Computed values

formula; symmetry; system; theory; remark; result
Re at the Mo(110)/α-quartz SiO2(0001) coincidence interface with O-terminated SiO2; -; solute coverage 1 atom per 1.19 nm², 17:6 coincidence cell, 4.7° rotation, SiO2 strained -0.9% and -4.3%; r2SCAN meta-GGA; "not checked against measurements; an idealized interface, with no sites tried inside the SiO2; the partner has distorted"; solute binding energy at the most stable site relative to a substitutional site in bulk Mo, negative if bound -0.13 eV
InGaZnO4; P2/m; N on O's site next to Si on Ga's site, Ga and Zn ordered in rows, charge 0, C1 symmetry, local vibrational mode: the 4th highest of 4; r2SCAN meta-GGA; -; "fraction of the mode's kinetic energy on one O atom 1.68 Å from the defect Si atom 0.44; mode kinetic energy fraction on the defect Si 0.30; fraction of the mode's kinetic energy on one O atom 1.69 Å from the defect Si atom 0.09; fraction of the mode's kinetic energy on one O atom 1.66 Å from the defect Si atom 0.05; mode kinetic energy fraction on the defect N 0.03"
(2×1)-reconstructed Si(100) carrying one Cl on every dimer atom; -; "etch step (*Si)2SiCl2 + Cl2(g) → (*Si)SiCl3 + *SiCl (Cl2 breaking the Si-Si back bond; once the site has reacted with 1 Cl2), A = 1.18 nm² per surface cell"; transition-state theory on HSE06-D3(BJ)//r²SCAN+rVV10; "r2SCAN+rVV10 missed its lab check on barriers; a lower path may exist; includes the strain of a crowded layer"; "common logarithm of the reaction frequency per free site in s⁻¹ at 25 °C, gas supplied at 1 Torr -6.5; common logarithm of the reaction frequency per free site in s⁻¹ at 250 °C, gas supplied at 1 Torr -2.8; common logarithm of the reaction frequency per free site in s⁻¹ at 600 °C, gas supplied at 1 Torr -0.6; log10(k/s⁻¹) from the adsorbed state at 25 °C 0.1; log10(k/s⁻¹) from the adsorbed state at 250 °C 5.0"
lanthanum-doped wurtzite Ga0.75Sc0.25N (16.7% of cation sites); -; 0 GPa, Ga28Sc12La8N48 quasirandom supercell, single configuration; r²SCAN+rVV10; -; "cell volume per cation 26.80 Å^3; ratio of the c to the a lattice parameter 1.560; average internal parameter u 0.3900"